Within a collision-limit estimate on ωB97M-V//PBE0-D3(BJ), the gas-phase reaction AlCl2 → AlCl + Cl (remark: not checked against measurements) is found to have a log10(k∞,max/s⁻¹) at 200 °C of -15.4, a log10(k∞,max/s⁻¹) at 300 °C of -10.1 and a log10(k∞,max/s⁻¹) at 400 °C of -6.3.
Within PBE0-D3(BJ)/SMD//B3LYP-D4 with 12 explicit outer waters, the aqueous half-reaction [Ru(C4H4O6)(H2O)4]⁺ + e⁻ ⇌ [Ru(C4H4O6)(H2O)3] + H2O (ligand, in any protonation state: L-tartrate) (remark: the method's mean absolute error on like measurements is 0.19 V; a structure keeps a stray imaginary mode) is found to have a standard-state reduction potential referenced to SHE of -0.22 V.
Within B3LYP-D4/C-PCM with no outer waters, [Ta(NO3)(OH)4(H2O)] in aqueous solution (distorted octahedral, singlet, ligand bound by 1 O; ligand, in any protonation state: nitrate) is found to have a harmonic wavenumber of the highest-frequency mode of 3826 cm⁻¹.
The reaction O-H* + Mo(NtBu)2(NMe2)2 → O-Mo(NtBu)2(NMe2)* + HNMe2 (Mo(NtBu)2(NMe2)2 = bis(tert-butylimido)bis(dimethylamido)molybdenum) at a full inhibitor layer of aniline (bound by aniline + OH* → C6H6N* + H2O; 4.5 per nm²) on amorphous Al2O3 with 7.2 OH per nm² (1.11 nm² cell) was studied in optB88-vdW//r2SCAN+rVV10 (remark: not checked against measurements; a surface atom is drawn up, over an unknown barrier; from a constrained structure, not a true saddle; one patch of a glass that a learned potential made; the slab has a lower form), where its saddle-point energy relative to the isolated reactants equals 9.73 eV and its change in transition-state energy due to the inhibitor (inhibited − uninhibited, most favorable site on each) equals 11.01 eV.
Within PBEsol, NbOI2-structured monolayer NbOBr2 (-4% equibiaxial strain, relaxation seeded with a polar structure) (remark: the same calculation in r2SCAN+rVV10 missed its lab check; it has no polar well) is found to have a polar displacement of the metals along the metal-oxygen chain axis of 0.000 Å.
Within scalar-relativistic ωB97M-V, an isolated system of one neutral potassium atom and one neutral gallium atom (lowest electronic state found, classical scattering, repulsive part of the potential, vs. center-of-mass energy) (remark: not checked against measurements) is found to have a transport cross section at 100 eV of 3.68 Å², a transport cross section at 300 eV of 2.08 Å², a transport cross section at 1000 eV of 1.05 Å² and a transport cross section at 3000 eV of 0.517 Å².
The B_{C}-Va_{Si} complex in 4H-SiC (4H polytype, charge -3, on the Si site with 4 C at 1.88 to 1.89 Å and the C site with 4 Si at 1.88 to 1.90 Å, atom: Si with 3 C at 1.87 to 1.91 Å and 1 B at 1.95 Å, 1.9 Å from the defect) was studied in r2SCAN, where its Si Bader charge q (ground state) equals 2.55 e and its Bader charge difference Δq of Si (defective minus pristine crystal) equals -0.18 e.
a dangling bond on a Si atom bound to one other Si and two O atoms in the vicinity of the SiO2 interface on (110) Si0.75Ge0.25 pseudomorphic to Si (1.4 Å into the amorphous SiO2 from interface 1, total charge 0, reaction: Si• + HCl → Si-Cl + H) was studied in HISS (remark: one path at one site in one model; not checked against measurements), where its activation energy of the forward reaction equals 0.77 eV, its backward barrier equals 0.90 eV and its reaction energy ΔEr (EFS − EIS) equals -0.13 eV.
Within r2SCAN+rVV10, the reaction PH2(tBu) → C4H10P* + H* (by P-H scission, with the H going to the surface's O, opening one of the surface's Si-O bonds; PH2(tBu) = (tert-butyl)phosphine) on a-SiO2 (4.1 OH/nm²) (supercell area of 1.45 nm²) (remark: one patch of a glass that a learned potential made; the slab has a lower form) is found to have a dTS(H–O) of the bond formed in the reaction of 1.25 Å, a dTS(P–Si) of the bond formed in the reaction of 2.32 Å, a dTS(P–H) of the bond cleaved in the reaction of 1.65 Å, a dTS(O–Si) of the bond cleaved in the reaction of 1.95 Å and a lower bound on ν_imag of the transition state of 1154 cm⁻¹.
Li interstitial at the 90° Shockley partial dislocation in Ge [Fd-3m] (Burgers vector 1/6⟨112⟩, line along ⟨110⟩, glide plane (111), core structure: glide set, with the double-period reconstruction, one defect per 16.1 Å of line) was studied in HSE06 on r2SCAN geometries (remark: the same calculation in r2SCAN missed its lab check in Si; an electronic state is unsure), where its binding energy to the dislocation in charge state +1 (positive = attractive) equals 0.25 eV.
Within r2SCAN ΔSCF on r2SCAN+rVV10 geometries, an O atom (in C5MoO5; bonded to C; one of 5 alike) of reacted Mo(CO)6 (split into C5MoO5 (on Ni and Si) and CO (on Ni)) on bare NiSi(010), in the setting Pnma, whose b is the shortest axis (coverage 0.89 per nm²) (remark: its lab check passed, but had no case like this; the thin slab distorts; the surface is metastable, as it has a lower form; other products may be lower; a charge-transfer final state, so the main line may lie higher) is found to have an O 1s binding energy (referenced to the Fermi level, calibrated to one measured line) of 532.79 eV.
the electron-attachment-induced cleavage of vapor-phase RuFCl into neutral RuCl and the atomic fluorine anion was studied in PBE0-D3(BJ)//ωB97X-D3(BJ) (remark: not checked against measurements), where its minimum energy thermochemically required for the reaction at 0 K equals 1.59 eV.
Within HISS, a near-interface H_i at the GaN(0001)/Al2O3 interface (Al2O3 on N-face GaN(000-1), interface 2, 3.5 Å deep in the GaN, 1 N neighbours for q = +1, 3 Ga for q = -1) (remark: one site in one model; the H stays a proton, with its electrons on the stack's own atoms; its depth differs with its charge; the same calculation in HSE06 missed its lab check) is found to have a defect effective U parameter centered on charge state 0 of -2.48 eV.
Within r2SCAN, a Ru_{i} center in 3C-GaP (remark: the spin is unsure; a lower state may be missing) is found to have a N_unpaired (q = +2) of 0.0, a N_unpaired (q = +1) of 1, a N_unpaired (q = 0) of 2, a N_unpaired (q = -2) of 0.0, a m_loc(Ru), q = +1, PAW-sphere projection of 0.75 Bohr magnetons and a m_loc(Ru), q = 0, PAW-sphere projection of 1.41 Bohr magnetons.
the addition reaction MoO2I2 + SiH4 → Mo(SiH3O)(OH)I2 in the gas phase was studied in PBE0-D3(BJ)//ωB97X-D3(BJ) (remark: not checked against measurements), where its H(products) − H(reactants) at 298 K equals -87.5 kJ/mol.
Within r2SCAN+rVV10, the reaction Mg(OCH3)* + Cl* → Mg vacancy + MgCl(OCH3)(g) at a top Mg atom (originally bonded to 5 Cl) on MgCl2(10-14) (cell area 1.56 nm²) (remark: not checked against measurements) is found to have a desorption energy of the etching product of 4.02 eV.